Al3AsNP (P3m1, no. 156), uniaxially strained by -1.5% along [0001]
functional: vdW-DF-cx
strain-induced change in total energy: 1.842 meV per atom
uniaxial stress (tension positive): -2.455 GPa

tetragonal ClLaO, (100) biaxial strain, ε = +1.5%
functional: PBE
strain-induced change in total energy: 2.889 meV per atom
average in-plane normal stress (+ tensile, − compressive): 1.630 GPa

AlAsINa (Fmmm, no. 69), +1% (010) biaxial strain, out-of-plane dimension fixed
functional: MACE-MPA-0+D3(BJ) (machine-learned potential)
strain-induced change in total energy: 1.270 meV per atom
average in-plane normal stress (+ tensile, − compressive): 0.762 GPa

BPS4 (I222, no. 23), +3.6% (001) biaxial strain, out-of-plane dimension fixed
functional: r2SCAN+D3(BJ)
remark: doubtful
strain-induced change in total energy: 15.96 meV per atom

O3Sn2Zn, freestanding sheet, under an in-plane biaxial strain of +2%
functional: PBE
strain-induced change in total energy: 4.944 meV per atom
mean in-plane 2D stress (positive = tensile): 1.085 N/m

CGeSi3 (R3m, no. 160), (0001) biaxial strain, ε = +3.6%
functional: MACE-MPA-0 (machine-learned potential)
strain-induced change in total energy: 20.36 meV per atom
average in-plane normal stress (+ tensile, − compressive): 5.229 GPa

PdTeSe (P21/c), -0.8% uniaxial strain along [001]
functional: SevenNet-0 (machine-learned potential)
remark: doubtful: this method may have relaxed the cell to another structure than the given one
strain-induced change in total energy: 0.088 meV per atom
uniaxial stress (tension positive): -0.161 GPa

Cu6STe5 (Pmm2, no. 25), (001) biaxial strain, ε = +0.5%
functional: r²SCAN
remark: doubtful: it includes the strain energy of another functional's geometry
strain-induced change in total energy: -0.717 meV per atom